Within rev-vdW-DF2, atomic H on Cp-precovered Ir(111) (1.2 Cp/nm²) (cell cross-section 1.61 nm^2) is found to have a q_Bader(ads) of -0.09 e, a ΔΦ (after minus before adsorption) of 0.00 eV and a maximum harmonic vibrational wavenumber of the adsorbate of 2103 cm^-1.
HBr adsorbed on β-Si3N4(0001) with 6.0 Si-H and 6.0 NH per nm² (coverage 0.67 per nm², intact) was studied in r2SCAN+rVV10 (remark: at best metastable, as a reacted form is lower in r2SCAN+rVV10), where its total Bader charge summed over the adsorbate atoms, net of nuclear charge equals -0.10 e and its shift in the local vacuum level above the surface upon adsorption equals 0.56 eV.
Within rev-vdW-DF2, NH2NH on Rh(111) with 3.0 preadsorbed PF3 per nm² (cell cross-section 1.01 nm^2) is found to have a q_Bader(ads) of -0.08 e, a ΔΦ (after minus before adsorption) of -0.64 eV and a maximum harmonic vibrational wavenumber of the adsorbate of 3368 cm^-1.
CCHCHCHCCC(ads) on RuAl(110) with Al/Ru termination was studied in rev-vdW-DF2, where its q_Bader(ads) equals -2.08 e, its work function change upon adsorption at one adsorbate per 1.01 nm² equals -0.38 eV and its maximum harmonic vibrational wavenumber of the adsorbate equals 3078 cm^-1.